Formula	Symmetry	System	Theory	Remark	Result
Ti2AlN	P63/mmc	MAX-phase structure, in shear on (0001) along [2-1-10], other stresses relaxed	r2SCAN	-	τ_true(γ = 15.4%) 14.5 GPa; τ_true(γ = 17.5%) 14.1 GPa; τ_true(γ = 21%) 7.47 GPa
Si₂CN₄	Aea2	B interstitial (Bᵢ)	r2SCAN	this charge state isn't settled	nearest-neighbour B–N distance, charge state +3 1.45 Å
solid Gd(C12H22NO2)3 (C12H22NO2 has SMILES CCC(C=C([O-])C(C)(C)C)=NCCOC)	-	molecular crystal, space group P-1, 2 formula units per primitive cell, hypothetical packing copied from the Nd analogue	rev-vdW-DF2	-	lowest optical phonon frequency at Γ 25 1/cm
hydroxylated monoclinic HfO2(001), with 7.6 bridging OH per nm²	-	C atom (in C5H5Mg; bonded to H, 2 C and Mg; one of 5 alike) of the adsorbed product of the step O-H* + MgCp2 → O-Mg(C5H5)* + CpH, coverage 0.95 per nm²	r2SCAN on r2SCAN+rVV10 geometries	the product may have lower forms	C Bader charge (ground state) -0.17 e; Bader charge of C with the core hole (hole charge included) -1.27 e; screening electrons gained by the adsorbate with the core hole (Bader count, which overstates charge transfer) 0.10; peak-to-peak variation of the initial-state carbon 1s shift among like atoms 0.08 eV
hexagonal La₂O₃	-	substitutional Sb on the La site (Sb_La), charge +1, spin 1/2, about C3v symmetry, nucleus: O with 5 La at 2.44 to 2.82 Å, 3.21 Å from the atom with the most spin, mean of 3 alike	DD-PBE0 on HSE06 geometries	this charge is never the stable one	isotropic hyperfine interaction with the oxygen-17 nucleus -7.60 MHz; ¹⁷O dipolar hyperfine coupling T (A∥ = a_iso + 2T) -4.05 MHz; ¹⁷O C_Q 0.90 MHz; spin-up minus spin-down electron count in the atom's Voronoi cell 0.030 electrons
zincblende GaP	-	Cd–Mg complex (Cd_Ga–Mg_Ga), charge -1, spin 1/2, about Cs symmetry, nucleus: Ga with 4 P at 2.30 to 2.37 Å, 2.3 Å from the atom with the most spin, mean of 2 alike	DD-PBE0 on HSE06 geometries	-	spin-up minus spin-down electron count in the atom's Voronoi cell 0.001 electrons
interstitial C near the interface of SiO2 on 4H-SiC(11-20)	-	0.7 Å into the 4H-SiC from interface 2, bonded to 1 C + 3 Si at charge +2, bonded to 1 C + 3 Si at charge -2	r2SCAN	one site in one model; includes a wider rearrangement of the stack; the defect moves or rebonds away from this site; not converged with the cell's size; its depth differs with its charge; the same calculation in HSE06 missed its lab check	effective electron correlation energy, U_eff, of the defect in charge state +1 0.98 eV; effective electron correlation energy, U_eff, of the defect in charge state 0 1.32 eV
Ru at the Σ7 (321)[-111] symmetric tilt grain boundary in fcc Ir	-	substituting for Ir, 3.62 solute atoms per nm²	r2SCAN + Landauer transport	this method missed its lab check on pure metals' clean boundaries; the solute hardly binds there; the solute's site lies off the boundary plane; may not be converged	change in specific resistance relative to the clean grain boundary 0.064 fΩ m²; RA 0.819 fΩ m²; average probability of electron reflection 62.1 %; specific Landauer conductance (per unit area) 0.7588 ×10¹⁵ S/m²